Computed values

Task: estimate the r2SCAN+rVV10 result for PaO2I (space group Cmcm).
Answer: occupation n_6d per Pa atom 1.7, centroid of the occupied Pa 6d PDOS (E_VBM = 0) -4.33 eV, occupation n_5f per Pa atom 1.5, centroid of the occupied Pa 5f PDOS (E_VBM = 0) -3.07 eV, occupation n_2p per O atom 4.5 and centroid of the occupied O 2p PDOS (E_VBM = 0) -3.78 eV

Task: estimate the DFT (r2SCAN) result for CuGeF5 (space group Immm).
Answer: occupation n_3d per Cu atom 9.8, centroid of the occupied Cu 3d PDOS (E_VBM = 0) -0.53 eV, occupation n_4s per Ge atom 0.5, centroid of the occupied Ge 4s PDOS (E_VBM = 0) -11.98 eV, occupation n_4p per Ge atom 0.7 and centroid of the occupied Ge 4p PDOS (E_VBM = 0) -9.11 eV